Computed values

r²SCAN+rVV10 predicts that SnH6C2P2O6 in R-3, #148 has a V/N of 12 Å3/atom.